Simulation summary

Experiment gives Cu2O (cuprite, Pn-3m) a static permittivity of 7.6 (298 K). DFT (PBEsol) predicts that red copper oxide (R-3m) (remark: doubtful) has an ε_s of 5. As measured, ZnTe (F-43m) has a static permittivity of 10.4 (cubic, 300 K). DFT (PBE) predicts that ZnTe (F-43m) (remark: doubtful) has an ε_s of 12.